First-principles data

Task: estimate the r2SCAN+D3(BJ)-ATM result for BeS2 (Pa-3) (remark: without LO-TO splitting).
Answer: highest phonon wavenumber at q = 0 (without LO–TO splitting) 522 cm^-1

Q: What does DFT (r2SCAN) give for ZnGeP2 (I-42d) (on the lattice of ZnGeAs2)?
A: The calculated minimum direct band gap is 0.978 eV.
In the lab, unstrained ZnGeP2 (I-42d) shows a smallest direct gap of 2.39 eV (300 K, reflectance spectra).

Q: What does hybrid DFT (HSE06) give for AuLaSO₂ (P2₁, no. 4) (-3.6% biaxial strain in the (001) plane) (remark: without LO-TO splitting)?
A: The highest phonon wavenumber at q = 0 (without LO–TO splitting) is 626 cm^-1.

Q: What does DFT (PBEsol) give for Al₈Cu₂RhTi (P422, no. 89)?
A: The volume is 15.5 Å³ per atom.

Q: What does PET-OMAD-S (machine-learned potential) give for BiSr₂Cs₂As (P4mm, no. 99)?
A: The lowest optical-branch frequency at the BZ center (negative for an imaginary mode) is 22.79 cm^-1.

Task: estimate the DFT (PBEsol) result for In₂Ir (C2/m, no. 12) (+3% biaxial strain in the (001) plane).
Answer: volume 20.3 Å³ per atom

Task: estimate the DFT (r2SCAN) result for HgAg₂SiO₄ (Pmn2₁, no. 31).
Answer: heat of formation -1.23 eV per atom

Task: estimate the WC result for ZnSiAsP (I2₁2₁2₁, no. 24).
Answer: energy of mixing ΔE_mix (reference states: ZnSiP₂ and ZnSiAs₂, both in space group I4̄2d) 7.803 meV atom⁻¹

Q: What does hybrid DFT (HSE06) give for WHf (Fd3̄m, no. 227)?
A: The N(E) within ~0.2 eV of E_F is 0.795 states/eV per atom and the mean carrier speed at the Fermi energy is 6.710 10⁵ m/s.

Q: What does DFT (LDA) give for Ta (Im3̄m, no. 229) (+2% uniaxial strain along [001], other dimensions held)?
A: The calculated E_g is 0.00 eV.
When unstrained Ta (Im-3m) is measured, the band gap is 0 eV (a metal, no gap).

Q: What does hybrid DFT (HSE06) give for BiVO₅ (C2/c, no. 15)?
A: The volume is 15.7 Å³ per atom.

Task: estimate the DFT (r2SCAN) result for Sc₂MgO₄ (R3m, no. 160).
Answer: volumetric mass density 3.568 g/cm^3, ⟨d_NN⟩ 2.034 Å, unit cell dimension a 6.206 Å, length of lattice vector c 14.92 Å and mean first-shell distance at the Sc site 2.092 Å

Task: estimate the DFT (LDA) result for AlIn₃N₃As (Cm, no. 8).
Answer: heat of formation -0.36 eV per atom

Task: estimate the WC result for InAuNiPd (Pmmm, no. 47) (-2% biaxial strain in the (001) plane).
Answer: N(E) within ~0.2 eV of E_F 0.286 states/eV per atom

Q: What does DFT (r2SCAN) give for ZnCd3Te3Se (R3m) (remark: without LO-TO splitting)?
A: The highest phonon wavenumber at q = 0 (without LO–TO splitting) is 175 cm^-1.

Q: What does PET-OMat-S (machine-learned potential) give for ordered Ga₀.₄Al₀.₆Sb₀.₆As₀.₄ (Imm2, no. 44)?
A: The heat of formation is -0.24 eV per atom.

Task: estimate the DFT (r2SCAN) result for Sc3GeTe2 (Immm).
Answer: volumetric mass density 5.316 g/cm^3, ⟨d_NN⟩ 2.789 Å, unit cell dimension a 4.058 Å, unit cell dimension b 5.734 Å, length of lattice vector c 12.42 Å and mean Ge-site bond distance (CN = 6) 2.753 Å

Q: What does r2SCAN+rVV10 give for BiCuTe (Pmn2₁, no. 31)?
A: The heat of formation is -0.01 eV per atom.

Task: estimate the PET-OMat-S (machine-learned potential) result for Cu₆NiRh (P4/mmm, no. 123).
Answer: C44 89.68 GPa and Poisson's ratio (Hill) 0.359

Q: What does PBEsol+SOC give for TiCrIr6 (P4/mmm)?
A: The N(E) within ~0.4 eV of E_F is 0.778 states/eV per atom, the highest spin magnetic moment among all atomic sites is 1.096 μB and the maximum absolute local orbital moment is 0.021 μB.

Q: What does SevenNet-0+D3(BJ) (machine-learned potential) give for RhBaAsO₆ (P312, no. 149)?
A: The lowest optical-branch frequency at the BZ center (negative for an imaginary mode) is 91.51 cm^-1.

Q: What does DFT (r2SCAN) give for LuSc3O6 (R-3)?
A: The volume is 12.9 Å³ per atom.

Task: estimate the DFT (PBEsol) result for BiCuO₂ (C2/m, no. 12).
Answer: volume 16.8 Å³ per atom

Q: What does AK13 give for MgIn2HfO6 (R3)?
A: The calculated E_g is 3.82 eV.